Task: estimate the r²SCAN with spin–orbit coupling result for triclinic C17H17FO2 (P-1, No. 2).
Answer: r2SCAN band gap with spin-orbit coupling 2.75 eV